Calculated properties

[a collision-limit estimate on r2SCAN-D4//PBE0-D3(BJ)] the gas-phase reaction Ge(NMe2)2 → Ge(NMe2) + NMe2 (remark: not checked against measurements): log10 of an upper bound on the high-pressure rate constant in s⁻¹ (200 °C) = -9.5, log10 of an upper bound on the high-pressure rate constant in s⁻¹ (300 °C) = -4.4, log10 of an upper bound on the high-pressure rate constant in s⁻¹ (400 °C) = -0.9
[a collision-limit estimate on ωB97M-V//PBE0-D3(BJ)] gas-phase reaction Ge(NH2)2(NMe2)2 → Ge(NH2)2(NMe2) + NMe2 (remark: not checked against measurements): log10 of an upper bound on the high-pressure rate constant in s⁻¹ (200 °C) = -13.1, log10 of an upper bound on the high-pressure rate constant in s⁻¹ (300 °C) = -7.3, log10 of an upper bound on the high-pressure rate constant in s⁻¹ (400 °C) = -3.2
[a collision-limit estimate on CCSD(T)//PBE0-D3(BJ)] gas-phase reaction SbCl3(NHMe2) → SbCl3 + HNMe2 (remark: not checked against measurements): log10 of an upper bound on the high-pressure rate constant in s⁻¹ (200 °C) = 11.7, log10 of an upper bound on the high-pressure rate constant in s⁻¹ (300 °C) = 12.8
[a collision-limit estimate on PBE0-D3(BJ)] the gas-phase reaction As(NMe2)2 → As(NMe2) + NMe2 (remark: not checked against measurements; a ground state's spin is unsure): log10 of an upper bound on the high-pressure rate constant in s⁻¹ (200 °C) = -6.5, log10 of an upper bound on the high-pressure rate constant in s⁻¹ (300 °C) = -2.1, log10 of an upper bound on the high-pressure rate constant in s⁻¹ (400 °C) = 1.0
[a collision-limit estimate on PBE0-D3(BJ)] gas-phase reaction HfCl3 → HfCl2 + Cl (remark: not checked against measurements): log10 of an upper bound on the high-pressure rate constant in s⁻¹ (200 °C) = -39.7, log10 of an upper bound on the high-pressure rate constant in s⁻¹ (300 °C) = -29.9, log10 of an upper bound on the high-pressure rate constant in s⁻¹ (400 °C) = -23.0
[a collision-limit estimate on ωB97M-V//PBE0-D3(BJ)] gas-phase reaction YI2 → YI + I (remark: not checked against measurements): log10 of an upper bound on the high-pressure rate constant in s⁻¹ (200 °C) = -21.4, log10 of an upper bound on the high-pressure rate constant in s⁻¹ (300 °C) = -15.1, log10 of an upper bound on the high-pressure rate constant in s⁻¹ (400 °C) = -10.6
[a collision-limit estimate on PBE0-D3(BJ)] gas-phase reaction [ZnMe(OEt)]2 → 2 ZnMe(OEt) (remark: not checked against measurements): log10 of an upper bound on the high-pressure rate constant in s⁻¹ (200 °C) = 3.0, log10 of an upper bound on the high-pressure rate constant in s⁻¹ (300 °C) = 5.9, log10 of an upper bound on the high-pressure rate constant in s⁻¹ (400 °C) = 7.9
[a collision-limit estimate on r2SCAN-D4//PBE0-D3(BJ)] gas-phase reaction IrCp(chd) → IrCp + chd, chd: 1,3-cyclohexadiene (remark: not checked against measurements): log10 of an upper bound on the high-pressure rate constant in s⁻¹ (200 °C) = -29.5, log10 of an upper bound on the high-pressure rate constant in s⁻¹ (300 °C) = -20.7, log10 of an upper bound on the high-pressure rate constant in s⁻¹ (400 °C) = -14.6
[a collision-limit estimate on ωB97M-V//PBE0-D3(BJ)] gas-phase reaction [Ti(NH2)4]2 → 2 Ti(NH2)4 (remark: not checked against measurements; unsure, as CCSD(T) disagrees): log10 of an upper bound on the high-pressure rate constant in s⁻¹ (200 °C) = 10.6, log10 of an upper bound on the high-pressure rate constant in s⁻¹ (300 °C) = 12.5
[a collision-limit estimate on r2SCAN-D4//PBE0-D3(BJ)] gas-phase reaction Ge(CF3)Cl3 → GeCl3 + CF3 (remark: not checked against measurements): log10 of an upper bound on the high-pressure rate constant in s⁻¹ (200 °C) = -8.6, log10 of an upper bound on the high-pressure rate constant in s⁻¹ (300 °C) = -3.7, log10 of an upper bound on the high-pressure rate constant in s⁻¹ (400 °C) = -0.2
[a collision-limit estimate on ωB97M-V//PBE0-D3(BJ)] the gas-phase reaction [AlH2Cl]2 → 2 AlH2Cl (remark: not checked against measurements): log10 of an upper bound on the high-pressure rate constant in s⁻¹ (200 °C) = 3.9, log10 of an upper bound on the high-pressure rate constant in s⁻¹ (300 °C) = 6.2, log10 of an upper bound on the high-pressure rate constant in s⁻¹ (400 °C) = 7.8
[a collision-limit estimate on r2SCAN-D4//PBE0-D3(BJ)] gas-phase reaction MoOCl3 → MoCl3 + O (remark: not checked against measurements): log10 of an upper bound on the high-pressure rate constant in s⁻¹ (200 °C) = -50.8, log10 of an upper bound on the high-pressure rate constant in s⁻¹ (300 °C) = -39.1, log10 of an upper bound on the high-pressure rate constant in s⁻¹ (400 °C) = -30.8
[a collision-limit estimate on CCSD(T)//PBE0-D3(BJ)] gas-phase reaction GaCl2(OSiH3) → GaCl(OSiH3) + Cl (remark: not checked against measurements): log10 of an upper bound on the high-pressure rate constant in s⁻¹ (200 °C) = -28.3, log10 of an upper bound on the high-pressure rate constant in s⁻¹ (300 °C) = -20.4, log10 of an upper bound on the high-pressure rate constant in s⁻¹ (400 °C) = -14.9
[a collision-limit estimate on ωB97M(2)//PBE0-D3(BJ)] gas-phase reaction Nb(SiMe3)F4 → NbF4 + SiMe3 (remark: not checked against measurements): log10 of an upper bound on the high-pressure rate constant in s⁻¹ (200 °C) = -3.3, log10 of an upper bound on the high-pressure rate constant in s⁻¹ (300 °C) = 0.6, log10 of an upper bound on the high-pressure rate constant in s⁻¹ (400 °C) = 3.3
[a collision-limit estimate on r2SCAN-D4//PBE0-D3(BJ)] gas-phase reaction SbCl2(OH) → SbCl2 + OH (remark: not checked against measurements): log10 of an upper bound on the high-pressure rate constant in s⁻¹ (200 °C) = -20.6, log10 of an upper bound on the high-pressure rate constant in s⁻¹ (300 °C) = -14.0, log10 of an upper bound on the high-pressure rate constant in s⁻¹ (400 °C) = -9.3
[a collision-limit estimate on CCSD(T)//PBE0-D3(BJ)] gas-phase reaction SnF2 → SnF + F (remark: not checked against measurements; spin-orbit coupling is treated only roughly): log10 of an upper bound on the high-pressure rate constant in s⁻¹ (200 °C) = -39.4, log10 of an upper bound on the high-pressure rate constant in s⁻¹ (300 °C) = -29.7, log10 of an upper bound on the high-pressure rate constant in s⁻¹ (400 °C) = -22.9
[a collision-limit estimate on ωB97M-V//PBE0-D3(BJ)] gas-phase reaction Sb(nPr)3 → Sb(nPr)2 + nPr (remark: not checked against measurements): log10 of an upper bound on the high-pressure rate constant in s⁻¹ (200 °C) = -5.5, log10 of an upper bound on the high-pressure rate constant in s⁻¹ (300 °C) = -0.9, log10 of an upper bound on the high-pressure rate constant in s⁻¹ (400 °C) = 2.3
[a collision-limit estimate on ωB97M(2)//PBE0-D3(BJ)] the gas-phase reaction YCl3(SMe2) → YCl3 + Me2S (remark: not checked against measurements): log10 of an upper bound on the high-pressure rate constant in s⁻¹ (200 °C) = 4.1, log10 of an upper bound on the high-pressure rate constant in s⁻¹ (300 °C) = 6.5, log10 of an upper bound on the high-pressure rate constant in s⁻¹ (400 °C) = 8.1
[a collision-limit estimate on PBE0-D3(BJ)] gas-phase reaction InCl2(SH) → InCl2 + SH (remark: not checked against measurements): log10 of an upper bound on the high-pressure rate constant in s⁻¹ (200 °C) = -14.1, log10 of an upper bound on the high-pressure rate constant in s⁻¹ (300 °C) = -8.6, log10 of an upper bound on the high-pressure rate constant in s⁻¹ (400 °C) = -4.7
[a collision-limit estimate on PBE0-D3(BJ)] the gas-phase reaction Rh(allyl)(C2H4)2 → Rh(allyl)(C2H4) + C2H4 (remark: not checked against measurements): log10 of an upper bound on the high-pressure rate constant in s⁻¹ (200 °C) = 4.8, log10 of an upper bound on the high-pressure rate constant in s⁻¹ (300 °C) = 7.2, log10 of an upper bound on the high-pressure rate constant in s⁻¹ (400 °C) = 8.8
[a collision-limit estimate on ωB97M(2)//PBE0-D3(BJ)] gas-phase reaction Ti(CF3)(NMe2)3 → Ti(NMe2)3 + CF3 (remark: not checked against measurements): log10 of an upper bound on the high-pressure rate constant in s⁻¹ (200 °C) = -15.5, log10 of an upper bound on the high-pressure rate constant in s⁻¹ (300 °C) = -9.4, log10 of an upper bound on the high-pressure rate constant in s⁻¹ (400 °C) = -5.1
[a collision-limit estimate on PBE0-D3(BJ)] gas-phase reaction Ru(chd)(CO)3 → Ru(CO)3 + chd, chd: 1,3-cyclohexadiene (remark: not checked against measurements): log10 of an upper bound on the high-pressure rate constant in s⁻¹ (200 °C) = -9.0, log10 of an upper bound on the high-pressure rate constant in s⁻¹ (300 °C) = -3.8, log10 of an upper bound on the high-pressure rate constant in s⁻¹ (400 °C) = -0.2
[a collision-limit estimate on CCSD(T)//PBE0-D3(BJ)] the gas-phase reaction Hf(NH2)2(NMe2)2 → Hf(NH2)2(NMe2) + NMe2 (remark: not checked against measurements): log10 of an upper bound on the high-pressure rate constant in s⁻¹ (200 °C) = -23.9, log10 of an upper bound on the high-pressure rate constant in s⁻¹ (300 °C) = -16.4, log10 of an upper bound on the high-pressure rate constant in s⁻¹ (400 °C) = -11.1
[a collision-limit estimate on CCSD(T)//PBE0-D3(BJ)] the gas-phase reaction SiH3(iBu) → SiH3 + iBu (remark: not checked against measurements): log10 of an upper bound on the high-pressure rate constant in s⁻¹ (200 °C) = -20.0, log10 of an upper bound on the high-pressure rate constant in s⁻¹ (300 °C) = -13.2, log10 of an upper bound on the high-pressure rate constant in s⁻¹ (400 °C) = -8.4